With DFT (PBE), we obtain for w-BN a density of 3.460 g/cm³, a mean distance to the nearest neighbour of 1.566 Å, a lattice constant a of 2.553 Å, a lattice constant c of 4.221 Å and a mean distance from the B site to its 4 nearest neighbours of 1.570 Å. Experimentally, it has a density of 3.49 g/cm³ (wurtzite, calculated from X-ray data) and a = 2.55 Å (wurtzite, 300 K). Calculations on MoAl₂ (P4/mmm, tetragonal) (+1.5% biaxial strain in the (001) plane) with DFT (r2SCAN) yield a lowest optical phonon at the zone centre (negative if imaginary) of 162.2 cm⁻¹. With r2SCAN+D3(BJ), we obtain for GaSe (C2/m, monoclinic) (remark: without LO-TO splitting) a top optical phonon of 308 cm⁻¹. Measurements on GaSe (ε, P-6m2) find a highest zone-centre phonon of 307.8 cm⁻¹ (single crystal, 298 K, A1', highest Raman-active mode, Raman scattering). With PBE+D3, we obtain for ordered GaAs₀.₈Sb₀.₂ (Cm, monoclinic) an energy of formation of -0.3 eV per atom. With PET-MAD-S 1.6 (machine-learned potential), we obtain for LiNbS₃ (R3c, rhombohedral) (-4.5% biaxial strain in the (0001) plane) a volume of 18 Å³ per atom. With MACE-MPA-0 (machine-learned potential), we obtain for corundum-type In₂S₃ (+1.6% biaxial strain in the (0001) plane) a lowest optical phonon at the zone centre (negative if imaginary) of 57.82 cm⁻¹. With PBE+D3, we obtain for Ge3Si3N8 (R3) (-3.6% uniaxial strain along [0001]) (remark: doubtful) a hole mass (harmonic mean over directions) of 1.279 m_e. Calculations on MnFe₂Co₂ (Fmmm, orthorhombic) with DFT (PBE) yield a density of states within about 0.2 eV of the Fermi level of 1.373 states/eV per atom, a spin polarisation near the Fermi level of -16.98 % and a largest spin moment on one atom of 2.325 μB.